DFT results

Calculations on Si3Ge2Sn in I-4m2 with DFT-HSE06 yield a computed band gap of 0.75 eV.

Experimentally, unstrained Hf (hexagonal, P63/mmc) has a = 3.188, c = 5.042 Å (293 K) and a density of 13.31 g/cm³ (298 K). With DFT-r2SCAN, we obtain for hcp Hf in P6₃/mmc ((101̄0) biaxial strain, ε = -0.5%) a lattice parameter c of 5.014 Å, a crystal density of 13.36 g/cm3, an average distance from each atom to its closest neighbor of 3.111 Å, a minimum first-shell distance around Hf of 3.111 Å, a first-shell Hf bond distance (max.) of 3.204 Å and a (101̄0) out-of-plane strain of 0.362 %.

Calculations on In₅Al₂Sb₃As₄ in R3m with DFT-PBEsol yield an E_f of -0.14 eV atom⁻¹.

Calculations on intermetallic Hf₄V₃MoGa₄ in I4̄2m with DFT-PBEsol yield an atomic volume of 16.5 Å³ per atom.

Calculations on Al₄AsS₃ in I4/mmm (+2.4% uniaxial deformation along [001]) with HSEsol yield a density of electronic states g(E) within roughly 0.2 eV on either side of the Fermi level of 0.287 states/eV per atom, an E_strain of 3.958 meV per atom and a σ_uniaxial (tensile > 0) of 2.690 GPa.

Calculations on magnesium hafnium nitride (MgHf₂N) in C2/m with PET-OMAD-S (machine-learned potential) yield a largest normal-mode wavenumber at the simulation cell's Brillouin-zone center of 522.9 cm-1.

With DFT-PBEsol, we obtain for Sc3LuO6 in P3m1 an electron effective mass m* of 1.06 m_0.

Calculations on Rh3Pd in I4/mmm with DFT-r2SCAN yield a phonon-limited in-plane resistivity ρab at 300 K of 9.173 uOhm cm, a c-axis resistivity due to electron-phonon scattering at 300 K of 13.69 uOhm cm, an EPC constant λ of 0.430 and an electron mean free path λ (300 K) of 5.396 nm.

With DFT-PBEsol, we obtain for GdScO3 in Pnma a first-shell Sc bond distance (max.) of 2.107 Å.

Calculations on CaBeSi₂As₄ in I4̄ with PET-MAD-S 1.6 (machine-learned potential) (remark: without LO-TO splitting) yield a highest Γ-point phonon frequency of 407 cm-1.

Calculations on scandium aluminum nitride (ScAl₅N₆) in P4̄m2 with DFT-PBEsol yield a wavenumber of the lowest-lying optical phonon at the Brillouin zone centre (negative if imaginary) of 122.8 cm-1, a direction-averaged optical dielectric constant of 5.116, a mean κ_lat (T = 300 K) of 101.2 W/m·K, a κ_lat ⊥ c at 300 K of 129.6 W/m·K, a phonon thermal conductivity along the c-axis at 300 K of 44.25 W/m·K and a lattice thermal conductivity (κxx + κyy + κzz)/3 at 300 K with one isotope per element of 101.2 W/m·K.

With r2SCAN+D3(BJ), we obtain for Ta2Se in P4/nmm (+2% biaxial strain in the (001) plane) a (001) out-of-plane strain of -1.328 %.

With PET-OMAD-S+D3(BJ) (machine-learned potential), we obtain for ZrPt2S2Se4 in Cm an atomic volume of 19.2 Å³ per atom.

With PET-MAD-S 1.6 (machine-learned potential), we obtain for MgCd₃S₃Se in Pm a G_Hill of 16.74 GPa, a Young's modulus E in the Hill approximation of 45.74 GPa, a Poisson's ratio from the Hill-averaged bulk and shear moduli of 0.366, a longitudinal wave velocity of the polycrystalline aggregate of 4.258 km s⁻¹, a S-wave velocity of the polycrystalline material of 1.956 km s⁻¹ and a θD from elastic constants of 223.1 K.

Calculations on strontium calcium lead oxide (SrCaPb₂O₆) in Pmc2₁ with DFT-PBEsol yield a wavenumber of the lowest-lying optical phonon at the Brillouin zone centre (negative if imaginary) of 42.00 cm-1.

Calculations on Fr₂WOCl₅ in I4mm ((001) biaxial strain, ε = +3%) with HSE12 yield an atomic volume of 33.6 Å³ per atom.

With DFT-HSE06, we obtain for aluminum titanium oxide (Al₄TiO₈) in C2/m a crystal density of 3.578 g/cm3, an average distance from each atom to its closest neighbor of 1.804 Å, a lattice constant a of 11.72 Å, a lattice parameter b of 2.931 Å, a lattice parameter c of 9.225 Å and a β (conventional cell) of 123.8 degrees.

Calculations on intermetallic Rh₁₀SnPb in C2/m (+2% uniaxial deformation along [100]) with PET-OMat-S (machine-learned potential) yield a wavenumber of the lowest-lying optical phonon at the Brillouin zone centre (negative if imaginary) of 74.12 cm-1.

With PBEsol+SOC, we obtain for NdCuP2 in I-4m2 a net spin moment of 0.79 μ_B/atom.

With DFT-PBEsol, we obtain for Rb2AuI in P4/mmm an ε(0) of 8.5.

With DFT-r2SCAN, we obtain for Hg₃SbS₄ in P4̄3m an atomic volume of 28.3 Å³ per atom.

Calculations on Sc₃GeSe₂ in Immm (+1.5% uniaxial deformation along [100]) with MACE-MPA-0 (machine-learned potential) yield an E_strain of 1.486 meV per atom and a σ_uniaxial (tensile > 0) of 1.518 GPa.

Calculations on KInAg2F4 in Pm with DFT-PBEsol yield a crystal density of 5.682 g/cm3, an average distance from each atom to its closest neighbor of 2.217 Å, a lattice constant a of 5.799 Å, a lattice parameter b of 3.492 Å, a lattice parameter c of 6.464 Å and a β (conventional cell) of 95.71 degrees.

Calculations on SrAl2P2 in R-3m (on the lattice of SrIn2P2) with DFT-PBEsol yield a wavenumber of the lowest-lying optical phonon at the Brillouin zone centre (negative if imaginary) of 99.58 cm-1.

With r2SCAN0, we obtain for AgIn₃Sb₂Te₂ in P4̄m2 a computed band gap of 1.29 eV.

With PET-OMAD-S (machine-learned potential), we obtain for intermetallic Sr₂Cu₂In in Immm a G_Hill of 18.79 GPa, a Young's modulus E in the Hill approximation of 48.88 GPa, a Poisson's ratio from the Hill-averaged bulk and shear moduli of 0.301, a longitudinal wave velocity of the polycrystalline aggregate of 3.422 km s⁻¹, a S-wave velocity of the polycrystalline material of 1.825 km s⁻¹ and a θD from elastic constants of 208.8 K.

Calculations on LaScCS in R3m with DFT-HSE06 yield a computed lowest direct bandgap of 1.095 eV and a hole effective mass mh* harmonically averaged over directions of 0.439 m_0.

Calculations on NaZnCdAlSe₃S in P1 with DFT-r2SCAN yield a mean nearest-neighbour (NN) distance of zinc for a coordination number of 4 of 2.445 Å.

With r2SCAN+D3(BJ), we obtain for AgNCO in P2₁/m ((001) biaxial strain, ε = +1%) a wavenumber of the lowest-lying optical phonon at the Brillouin zone centre (negative if imaginary) of 32.58 cm-1.

Calculations on intermetallic AgAl in I4₁/amd with DFT-PBEsol yield a density of electronic states g(E) within roughly 0.2 eV on either side of the Fermi level of 0.365 states/eV per atom, an orientationally averaged unscreened plasma frequency of 8.065 eV, an in-plane Drude plasma frequency of 8.326 eV, a free-carrier plasma energy in the c direction of 7.516 eV, a direction-averaged resistivity scaling figure of merit (ρ0λ) of 8.354 10⁻¹⁶ Ω m² and a basal-plane ρλ of 8.014 10⁻¹⁶ Ω m².

Calculations on Ba₂MnZn₂Sb₂O₂ in I4/mmm with DFT-PBEsol (remark: without LO-TO splitting) yield a highest Γ-point phonon frequency of 329 cm-1.

With DFT-r2SCAN, we obtain for titanium zinc carbide (Ti₃ZnC) in P6₃/mmc an E_f of -0.49 eV atom⁻¹.